First-principles data

Crystal  Symmetry  Functional  Result
Cu2 O6 Ru1 W1  I4/mmm  r²SCAN  formation energy from the elements -1.15 eV/atom
dichromium pentoxide (Cr₂O₅)  Pmmn  r2SCAN+U  shear modulus G 29 GPa; Young's modulus 72 GPa
O4 Ru1 Sb1  I4₁md  LAK  formation energy from the elements -1.46 eV/atom
S12 Sc7 Zr3  P3̄  r2SCAN+rVV10  shear modulus G 50 GPa; Young's modulus 127 GPa